Crystal & Case & Method & Remark & Binding energy Eb of the carbon 1s level with respect to the vacuum level of the surface without adsorbates (calibrated to one measured line) [eV] \\
\hline
dried amorphous SiO2 surface with strained, exposed Si and a free OH density of 1.4 nm⁻² & C atom (in C7H5CoO2; bonded to H, 2 C and Co; one of 5 alike) of reacted CoCp(CO)2 (inserted into a surface Si-O bond), adsorbed at an areal density of 0.69/nm² & HSE06 ΔSCF on r2SCAN+rVV10 geometries & its lab check passed, but had no case like this; one small patch, and a learned potential made the glass; the surface is metastable, as it has a lower form; other products may be lower & 291.17 \\